Task: estimate the r2SCAN result for monoclinic Na2ZrGeO5 (P21/c).
Answer: closest Ge–O contact distance 1.74 Å, closest Zr–O contact distance 2.01 Å and closest Na–O contact distance 2.34 Å

Q: What does r2SCAN give for tetragonal ZrRuSn (P4/nmm)?
A: The N_4d(EF) of Zr in states/(eV·Zr atom) is 0.36, the N_4d(EF) of Ru in states/(eV·Ru atom) is 0.26, the N_5s(EF) of Sn in states/(eV·Sn atom) is 0.005 and the N_5p(EF) of Sn in states/(eV·Sn atom) is 0.16.

Q: What does r²SCAN shifted to the HSE06 gap give for monoclinic EuAt2·2H2O (C2/c)?
A: The long-wavelength refractive index is 1.96, the optical dielectric constant is 3.83, the index of refraction n for 589 nm light is 2.01, the long-wavelength Δn is 0.044, the Δn at 589 nm is 0.045 and the Abbe no. is 25.

Task: estimate the r2SCAN result for orthorhombic Cs2TcO4 (Pnma).
Answer: average on-site plus induced spin moment μs per Tc 1 μB

Task: estimate the r2SCAN result for CuNiMnS4 (Imma).
Answer: saturation magnetic polarisation Js 0.21 T and spin polarization at the Fermi level -69 %

Q: What does r2SCAN give for tetragonal SrPt4Si4 (I4/m)?
A: The plasma frequency is 2.78 eV, the root-mean-square Fermi velocity is 5.24 ×10⁵ m/s, the product of resistivity and mean free path is 37.0 ×10⁻¹⁶ Ω m², the plasma frequency along the direction where it is lowest is 2.78 eV, the max. plasma freq. is 2.79 eV and the resistivity–mean free path product along the best axis is 36.3 ×10⁻¹⁶ Ω m².

Task: estimate the r2SCAN result for monoclinic Sc3Ta2NbC6 (C2/m).
Answer: product of resistivity and electron mean free path along the least favourable axis 29.1 ×10⁻¹⁶ Ω m²

Task: estimate the r2SCAN result for tetragonal Y2Ru2In (P4/mbm).
Answer: spectral position of the reflectivity minimum 480 nm and R_min at the reflectivity dip 55 %

Q: What does r2SCAN give for tetragonal SrIrAlSi2 (I-4m2)?
A: The density of states at the Fermi level with spin-orbit coupling is 0.30 per eV per atom.

Task: estimate the r²SCAN+rVV10 shifted to the HSE06 gap result for In2Se3 (I41/amd).
Answer: n(E ⊥ c) at 589 nm 3.18 and real part of the refractive index for E ∥ c at 589 nm 3.17

Task: estimate the r²SCAN+rVV10 result for rhombohedral Tl2Ti(BO3)2 (R-3m).
Answer: V/N 13.2 Å³ per atom

Q: What does r2SCAN give for tetragonal La3MnN5 (I4/mcm)?
A: The elastic modulus c11 is 195 GPa, the elastic modulus c12 is 90.6 GPa, the elastic modulus c13 is 108 GPa, the elastic modulus c33 is 246 GPa, the elastic modulus c44 is 86.7 GPa and the elastic modulus c66 is 62.6 GPa.

Q: What does r2SCAN give for trigonal Mg2CdO3 (P-3m1)?
A: The me* (DOS) is 0.33 m_e, the conduction-band effective DOS at room temperature is 4.7e+18 cm⁻³, the energy separation to the next conduction band is 3.98 eV, the mh* is 1.9 m_e, the hole DOS effective mass is 6.8 m_e and the VB effective density of states at room temperature is 4.4e+20 cm⁻³.

Task: estimate the r²SCAN+U shifted to the HSE06 gap result for Mo2O3 (R-3c).
Answer: long-wavelength refractive index 2.50, optical dielectric constant 6.27, index of refraction n for 589 nm light 2.68, long-wavelength Δn 0.044, Δn at 589 nm 0.051 and Abbe no. 8.9

Task: estimate the r2SCAN result for Ag2Cr3NbS8 (P2/m).
Answer: principal component of the electric field gradient at the niobium site 0.51 ×10²¹ V/m², Nb quadrupolar asymmetry parameter ηQ 0.05, Nb quadrupolar coupling constant CQ (absolute value) 3.94 MHz and position of the highest-frequency peak in the niobium NQR spectrum 0.656 MHz

Q: What does r²SCAN+U give for FeSb3(PO4)4 (Pm)?
A: The E(VB) − E(VB−1) in the spin channel of the valence-band maximum is 0.44 eV.